DFT results

At the SOGGA11-X level, Rb₃NaI₄ (space group Cmmm) shows a calculated band gap E_g of 6.03 eV.

At the r2SCAN meta-GGA level, MoIr₂Cu (space group I4/mmm) shows a bulk modulus of 304 GPa.

At the HSE06 hybrid DFT level, NiCu₂Al (space group P4/mmm) shows an E_form of -0.28 eV atom⁻¹.

At the vdW-DF-cx level, Ag₄SiGeTe₆ (space group Cm) (remark: doubtful: it includes the strain energy of another functional's geometry) shows an E_form of 0.12 eV atom⁻¹.

According to DFT (PBEsol), Rb₂K₂SeS (space group Pmn2₁) ((010) in-plane biaxial strain of -0.5%) has a static relative permittivity of 8.8.

At the rVV10 level, SnBrI₃ (space group P2₁) (pressure: 1 GPa) shows a cell volume per atom of 39.4 A^3/atom.

At the r²SCAN+D4 level, AgCuF₆ (space group R-3) (remark: doubtful) shows an effective mass of electrons of 2.02 m_e.

At the HSE06 hybrid DFT level, MgPb3SnS5 (space group R3m) (-2.4% uniaxial strain along [0001]) shows a calculated smallest direct gap of 0.654 eV, an E(ε) − E(0) of 2.951 meV per atom and a uniaxial normal stress (compression negative) of -1.583 GPa.

At the DFT (PBEsol) level, YIr2Al3 (space group P6/mmm) shows a cell volume per atom of 16.9 A^3/atom.

According to HISS, Rh₃Co (space group Pm-3m) has a DOS near E_F (about ±0.2 eV) of 0.426 states/eV per atom, a degree of spin polarisation around E_F of -59.89 % and a largest atomic spin magnetic moment of 2.132 μ_B.

According to MACE-MPA-0 (machine-learned potential), TiTaGe (space group I4/mmm) has a cell volume per atom of 17.3 A^3/atom.

At the r²SCANh level, CaO₂ (space group C2/c) (-4.5% (001) biaxial strain, out-of-plane dimension fixed) shows a calculated smallest direct gap of 4.799 eV.

According to GW (G0W0@r²SCAN), SrScS₂Cl (space group C2/m) has a calculated band gap E_g of 3.82 eV.

According to HSE06 hybrid DFT, Sc2PbHfO6 (space group R3) (on the lattice of Sc2PbTiO6) has a calculated smallest direct gap of 4.401 eV.

At the rSCAN level, VCu₃ (space group Pm-3m) shows a magnetic moment per atom of 0.85 μ_B/atom.

According to r2SCAN meta-GGA, Cs₄Sn₃PbSb₄ (space group P3m1) has an E_form of -0.44 eV atom⁻¹.

At the r2SCAN meta-GGA level, NaF₂ (space group C2/m) (remark: without LO-TO splitting) shows a highest-frequency Γ mode without LO–TO splitting of 544 1/cm.

According to TM, Ti₂WIn (space group P4/mmm) (+2% strain applied along the [110] axis) has a DOS near E_F (about ±0.2 eV) of 0.612 states/eV per atom, a mean magnitude of the group velocity on the Fermi surface of 3.512 10⁵ m/s, an E(ε) − E(0) of 4.217 meV per atom and a uniaxial normal stress (compression negative) of 4.293 GPa.

At the r²SCAN0 level, BiPSe₂I₂ (space group Pm) shows a calculated band gap E_g of 2.00 eV.

At the HSE06 hybrid DFT level, SnAuAgIn (space group P42/mmc) shows a DOS near E_F (about ±0.2 eV) of 0.343 states/eV per atom.

At the MACE-MPA-0 (machine-learned potential) level, Zr₃AuZn₂ (space group P4/mmm) shows a bulk modulus of 104 GPa.

According to r2SCAN meta-GGA, Bi₂O₂S (space group Pnnm) (-0.5% strain applied along the [001] axis) has a cell volume per atom of 18.0 A^3/atom.

At the DFT (PBEsol) level, Si₃Se₄ (space group Pbam) (+0.8% strain applied along the [010] axis) (remark: doubtful: it relaxed to a cell whose proportions differ from the given one's by over 8%) shows a min. optical phonon freq. at Γ (imag. as negative) of 44.44 1/cm.

According to DFT (PBEsol), In₃Ga₃P₅As (space group P3m1) has a cell volume per atom of 23.1 A^3/atom.

According to r2SCAN meta-GGA, SnHgS₂ (space group R-3m) (remark: without LO-TO splitting) has a highest-frequency Γ mode without LO–TO splitting of 346 1/cm.

According to HSEsol, Nb₃Al₅ (space group Fmm2) has a DOS near E_F (about ±0.2 eV) of 0.511 states/eV per atom.

At the WC level, Sr₂Ag₂AsPO₈ (space group Amm2) shows a harmonic average of the effective mass of holes over crystal directions of 1.637 m_e and an excess enthalpy over a mechanical mixture of Cmcm SrAgAsO₄ and Cmcm SrAgPO₄ of 5.251 meV per atom.

At the SOGGA level, PbGeSi (space group C2/m) (keeping the SnGeSi lattice) shows a DOS near E_F (about ±0.2 eV) of 0.131 states/eV per atom.

According to SevenNet-0 (machine-learned potential), Hf₃NbGa₂N₂ (space group P3m1) has a cell volume per atom of 15.4 A^3/atom.

At the GLLB-SC level, CH4 (space group C2/c) (at 4 GPa) shows a calculated band gap E_g of 12.55 eV.

According to DFT-LDA, Ba3SrTa2O9 (space group P63/m) (remark: doubtful: it includes the strain energy of another functional's geometry) has an E_form of -3.32 eV atom⁻¹.

According to HSE06 hybrid DFT, Cu₂P (space group Fm-3m) has a min. optical phonon freq. at Γ (imag. as negative) of 136.1 1/cm.